First-principles data

According to GGA-PBEsol, a neutral selenium vacancy defect (site 3 of 5) in a sheet of ordered PtS0.75Se1.25 (36-atom supercell, elemental reference states) has a formation energy of 2.05 eV.
At the SevenNet-l3i5 (machine-learned potential) level, the (100) surface of YGe [Pnma] (15.8 Å film) shows a surface formation energy of 1.12 J m⁻².